Computed values

| Crystal | Space group | System | Method | Remark | Surface energy [J/m2] |
|---|---|---|---|---|---|
| MgCdSSe | Pmn21 | (100) surface, 10.4 Å film | SevenNet-l3i5 (machine-learned potential) | - | 0.36 |
| LaRhPdIn2 | P4/nmm | (100) surface, 9.1 Å film | BLYP | doubtful: it includes the strain energy of another functional's geometry | 0.39 |